HSE predicts that MgY3GaSi (space group I4/mmm) has an energy of formation of -0.4 eV per atom.